Calculations on an arsenic-on-niobium substitution (As_Nb) (7-fold site) in Nb₅Te₄ (I4/m, tetragonal) (on 1 of 15 sublattice sites) with DFT-r2SCAN (remark: doubtful: the cells may differ in a second way, such as a distortion that only some of them made, so their differences needn't come from the stated change) yield a substitution energy of 0.06 eV.
With DFT-HSE06, we obtain for a rubidium-on-strontium substitution (Rb_Sr) in SrAl₄O₇ (C2/c, monoclinic) (on 1 of 4 sublattice sites) a substitution energy of 5.72 eV.
Calculations on an arsenic-on-sulfur substitution (As_S) in Y₂S₂Se (Immm, orthorhombic) (on 1 of 14 sublattice sites) with DFT-r2SCAN yield a substitution energy of 3.37 eV.
Calculations on a phosphorus-on-selenium substitution (P_Se) (next to 3 Mo) in TiMo₃Se₆Te₂ (Imm2, orthorhombic) (on 1 of 12 sublattice sites) with rVV10 yield a substitution energy of 0.97 eV.
Calculations on a nitrogen-on-carbon substitution (N_C) in YMn₂Al₂C (P4/mmm, tetragonal) (on 1 of 4 sublattice sites) with PET-OMat-S (machine-learned potential) yield a substitution energy of -0.72 eV.
With DFT-HSE06, we obtain for a platinum-on-tin substitution (Pt_Sn) in Sn₆SiO₈ (I4̄m2, tetragonal) (on 1 of 12 sublattice sites) a substitution energy of 3.72 eV.
With optB88-vdW, we obtain for a platinum-on-tungsten substitution (Pt_W) in BaWO₄ (C2/c, monoclinic) (on 1 of 4 sublattice sites) (remark: doubtful: it includes the strain energy of another functional's geometry) a substitution energy of 10.61 eV.
Calculations on a ruthenium-on-iron substitution (Ru_Fe) (site 3 of 3) in W₂Fe₃Al₂ (R3m, rhombohedral) (on 1 of 12 sublattice sites) with mBEEF (remark: doubtful: it includes the strain energy of another functional's geometry) yield a substitution energy of -0.19 eV.
With DFT-HSE06, we obtain for a nickel-on-indium substitution (Ni_In) in wolframite-type InVO₄ (P2/c, monoclinic) (on 1 of 4 sublattice sites) (remark: doubtful: it includes the strain energy of another functional's geometry) a substitution energy of 2.60 eV.
Calculations on a cadmium-on-magnesium substitution (Cd_Mg) in MgLaCuGa (F4̄3m, cubic) (on 1 of 8 sublattice sites) with DFT-PBEsol yield a substitution energy of 0.05 eV.
Calculations on a gallium-on-arsenic substitution (Ga_As) in HfRhAs (Pnma, orthorhombic) (on 1 of 8 sublattice sites) with DFT-r2SCAN yield a substitution energy of 0.70 eV.
With optPBE-vdW, we obtain for Ti substituting for Sc in ScCu5 (F-43m) (1 in 4) a substitution energy of 0.97 eV.
With DFT-HSE06, we obtain for an indium-on-scandium substitution (In_Sc) (6-fold site) in Sc₇Cl₁₂ (R3̄, rhombohedral) (on 1 of 14 sublattice sites) a substitution energy of 0.76 eV.
With optPBE-vdW, we obtain for Fe substituting for Ru in TaRuPd2 (P4/mmm) (1 in 8) (remark: doubtful: it includes the strain energy of another functional's geometry) a substitution energy of 0.25 eV.
With PET-OMat-S (machine-learned potential), we obtain for a titanium-on-zirconium substitution (Ti_Zr) in Zr₂Ta₂WC₅ (C2/m, monoclinic) (on 1 of 6 sublattice sites) a substitution energy of 0.23 eV.
Calculations on a lithium-on-magnesium substitution (Li_Mg) in Mg₂Ga (P6₃/mmc, hexagonal) (on 1 of 36 sublattice sites) with MACE-MPA-0 (machine-learned potential) yield a substitution energy of -0.26 eV.
With vdW-DF, we obtain for a zirconium-on-tungsten substitution (Zr_W) in Nb₅WC₃ (P3m1, trigonal) (on 1 of 4 sublattice sites) (remark: doubtful: it includes the strain energy of another functional's geometry) a substitution energy of -0.86 eV.
Calculations on a copper-on-zinc substitution (Cu_Zn) (site 3 of 5) in Be₅Zn₅S₈Te₂ (Cm, monoclinic) (on 1 of 10 sublattice sites) with DFT-r2SCAN yield a substitution energy of 1.00 eV.
Calculations on P substituting for O in Mg3ZnO4 (P-43m) (1 in 16) with DFT-HSE06 (remark: doubtful: it includes the strain energy of another functional's geometry) yield a substitution energy of 7.11 eV.
With DFT-PBEsol, we obtain for a niobium-on-molybdenum substitution (Nb_Mo) (site 4 of 4) in Mo₄Ge₃Si₅ (P4mm, tetragonal) (on 1 of 16 sublattice sites) a substitution energy of -0.10 eV.
With DFT-HSE06, we obtain for a copper-on-rhodium substitution (Cu_Rh) (site 1 of 2) in Ti₆Rh₇Al₁₆ (Fm3̄m, cubic) (on 1 of 7 sublattice sites) (remark: doubtful: it includes the strain energy of another functional's geometry) a substitution energy of 1.78 eV.
Calculations on a magnesium-on-zinc substitution (Mg_Zn) (site 3 of 3) in Sr₂Pd₄Zn₅ (Fmmm, orthorhombic) (on 1 of 15 sublattice sites) with PET-OMat-S (machine-learned potential) yield a substitution energy of 0.20 eV.
With DFT (LDA), we obtain for a potassium-on-strontium substitution (K_Sr) (site 3 of 3) in Sr₃Sc₄O₉ (R3, rhombohedral) (on 1 of 6 sublattice sites) (remark: doubtful: it includes the strain energy of another functional's geometry) a substitution energy of 4.40 eV.
Calculations on a gallium-on-tungsten substitution (Ga_W) in ZnWO₄ (P2/c, monoclinic) (on 1 of 4 sublattice sites) with r2SCAN+rVV10 yield a substitution energy of 8.04 eV.